Calculated properties

PbZrO₂Se (P4/mmm, no. 123) by DFT-PBEsol -> theoretical direct band gap 1.009 eV
magnesium sulfide (MgS) (P6₃mc, no. 186) by TPSS -> theoretical direct band gap 3.622 eV